First-principles data

Formula, Symmetry, System, Theory, Heat of formation [eV per atom], expt.
Zr2Fe, I4/mmm, -, r2SCAN meta-GGA, 0.01, -
Sc3ZrN, Cm, -, r2SCAN meta-GGA, -0.86, -
CrO, P42/mmc, -, HSE06 hybrid DFT, -2.01, -
MnAu6Zn, P21/m, -, r2SCAN meta-GGA, -0.19, -
4H-AlN, -, -, r2SCAN meta-GGA, -1.62, "AlN (wurtzite, P63mc): formation enthalpy -318.4 kJ/mol (300 K)"
Fe5N, C2/m, -, r2SCAN meta-GGA, -0.02, -
Mn2Sc2S5, Cm, -, r²SCAN+rVV10, -1.72, -
inverse spinel MgGa2O4, Imma, -, r2SCAN meta-GGA, -2.39, -
MoCoPd3P5, P21, -, r²SCAN+rVV10, -0.47, -
ScAlP2, P3m1, -, r²SCAN+rVV10, -0.98, -
PmTaBr8, P-1, -, r²SCAN+rVV10, -1.48, -
Mg3AgSb3, P3m1, -, r²SCAN+rVV10, -0.32, -
LiAsN2, I-42d, -, r2SCAN meta-GGA, -0.24, -
CaSc5Mn3, P-1, -, r2SCAN meta-GGA, -0.01, -
CaRuInGe2, P21/m, spin-paired calculation, r2SCAN meta-GGA, -0.42, -
Mg30CoAlO32, P4/mmm, -, r²SCAN+U, -2.98, -
MnNi3, I4/mmm, -, r2SCAN meta-GGA, -0.13, -
Cr2Co4P3, Pm, -, r2SCAN meta-GGA, -0.51, -
CuFe3O6, Ia-3, -, r²SCAN+U, -1.37, -
La2ZnZrO6, Cmc21, -, r²SCAN+rVV10, -3.33, -
Co2FeSe3, R-3c, -, r²SCAN+rVV10, -0.25, -
YCu5O4, P2/c, -, r²SCAN+rVV10, -1.32, -
NaPbNdRhO6, P21, -, r2SCAN meta-GGA, -1.76, -
Ti5Mn3C, P4/mmm, -, r2SCAN meta-GGA, -0.31, -
Co2CuGe3, P21/c, -, r2SCAN meta-GGA, -0.01, -
CaAgBi, F-43m, -, r²SCAN+rVV10, -0.62, -
TlGeSe3, Cc, -, r2SCAN meta-GGA, -0.35, -
PtMoS4, Pm, -, r²SCAN+rVV10, -0.59, -
MnAlSi2, Cmmm, -, r2SCAN meta-GGA, -0.10, -
SrAl2SiO3N2, P212121, -, r2SCAN meta-GGA, -2.55, -
ScMo2N3, P-1, -, r2SCAN meta-GGA, -1.07, -
CaMgV2O4, R-3m, -, r²SCAN+U, -2.62, -